First-principles data

Task: estimate the r2SCAN+U result for orthorhombic FeGaO$_3$.
Answer: Ga–O nearest-neighbor distance 1.82 Å and Fe–O nearest-neighbor distance 1.88 Å

Task: estimate the DFT (r2SCAN) result for orthorhombic Sc$_5$PdPt$_2$ (Pbam, No. 55).
Answer: Sc–Pd nearest-neighbor distance 2.60 Å and Sc–Pt nearest-neighbor distance 2.61 Å

Task: estimate the DFT (r2SCAN) result for monoclinic HfZrNiAs (P2$_1$/m, No. 11).
Answer: Ni–As nearest-neighbor distance 2.41 Å, Hf–Ni nearest-neighbor distance 2.64 Å and Zr–Ni nearest-neighbor distance 2.74 Å

Task: estimate the DFT (r2SCAN) result for monoclinic Zr$_2$Se$_3$ (C2/m, No. 12).
Answer: Zr–Se nearest-neighbor distance 2.66 Å

Q: What does r2SCAN+rVV10 give for BaY2Se4 (Cmcm)?
A: The Y–Se nearest-neighbor distance is 2.76 Å and the Ba–Se nearest-neighbor distance is 3.17 Å.

Task: estimate the DFT (r2SCAN) result for orthorhombic CsZnPO$_4$ (Pnma, No. 62).
Answer: P–O nearest-neighbor distance 1.52 Å, Zn–O nearest-neighbor distance 1.91 Å and Cs–O nearest-neighbor distance 3.14 Å

Q: What does DFT (r2SCAN) give for cubic Fr$_2$KScF$_6$ (Fm$\bar{3}$m, No. 225)?
A: The Sc–F nearest-neighbor distance is 2.03 Å, the K–F nearest-neighbor distance is 2.61 Å and the Fr–F nearest-neighbor distance is 3.29 Å.

Task: estimate the DFT (r2SCAN) result for monoclinic Mg$_2$VAu$_8$ (C2/m, No. 12).
Answer: Mg–Au nearest-neighbor distance 2.81 Å, V–Au nearest-neighbor distance 2.83 Å and d$_{NN}$(Au–Au) 2.84 Å

Q: What does DFT (r2SCAN) give for tetragonal Ta$_5$Fe$_4$Ru (P4/mmm, No. 123)?
A: The Ta–Fe nearest-neighbor distance is 2.63 Å and the Ta–Ru nearest-neighbor distance is 2.73 Å.

Q: What does DFT (r2SCAN) give for Y4MnOSe6 (P63mc)?
A: The Y–O nearest-neighbor distance is 2.26 Å, the Mn–Se nearest-neighbor distance is 2.63 Å and the Y–Se nearest-neighbor distance is 2.82 Å.

Task: estimate the DFT (r2SCAN) result for tetragonal La$_2$NbPt$_3$Ge$_4$ (P$\bar{4}$m2, No. 115).
Answer: Pt–Ge nearest-neighbor distance 2.51 Å, Nb–Ge nearest-neighbor distance 2.62 Å and La–Pt nearest-neighbor distance 3.30 Å

Task: estimate the DFT (r2SCAN) result for orthorhombic NaInOS (Pmc2$_1$, No. 26).
Answer: In–O nearest-neighbor distance 2.05 Å, Na–O nearest-neighbor distance 2.37 Å and In–S nearest-neighbor distance 2.46 Å

Task: estimate the DFT (r2SCAN) result for monoclinic ScHf$_3$Zr$_2$N$_6$ (C2/m, No. 12).
Answer: Hf–N nearest-neighbor distance 2.20 Å, Sc–N nearest-neighbor distance 2.26 Å and Zr–N nearest-neighbor distance 2.31 Å

Q: What does DFT (r2SCAN) give for Ca4ScSn3 (I4/mcm)?
A: The Sc–Sn nearest-neighbor distance is 2.97 Å, the d$_{NN}$(Sn–Sn) is 3.13 Å and the Ca–Sn nearest-neighbor distance is 3.22 Å.

Q: What does DFT (r2SCAN) give for cubic CdIr$_2$Se$_4$ (Fd$\bar{3}$m, No. 227)?
A: The Ir–Se nearest-neighbor distance is 2.50 Å and the Cd–Se nearest-neighbor distance is 2.66 Å.

Q: What does DFT (r2SCAN) give for PtCu6Ga2 (C2/c)?
A: The d$_{NN}$(Cu–Cu) is 2.40 Å, the Cu–Ga nearest-neighbor distance is 2.44 Å and the Pt–Ga nearest-neighbor distance is 2.52 Å.